Compound & System & Theory & Remark & d$_{min}$(N–Ti) [angstrom] & Longest N-Ti bond distance [angstrom] & Surface–adsorbate N–Mo bond length [angstrom] \\
\hline
bare TiN(100) & surface N atom (bonded to 5 Ti, and to Mo of the adsorbate; level with the adsorbate-free surface's top heavy atom) beside the adsorbed product of the step MoCl5 → MoCl4* + Cl*, coverage 0.86 per nm² & r²SCAN+rVV10 & the product may have lower forms & 2.01 & 2.19 & 2.03 \\